| Compound | Symmetry | Theory | Elastic stiffness coefficient c33 [GPa] | Elastic stiffness coefficient c44 [GPa] |
|---|---|---|---|---|
| Re4S3Te5 | P3m1, No. 156 | rVV10 | 55.99 | 10.17 |
| tin lead silicide Sn2PbSi | P3m1, No. 156 | DFT-PBE | 80.85 | 17.91 |